When a 5-layer stack of MoS2 in AbA BcB AbA BaB CbC stacking (bottom-up stacking notation, uppercase anions) is calculated with r2SCAN+rVV10, the lattice const. (fixed to the 1L value) is 3.171 angstrom.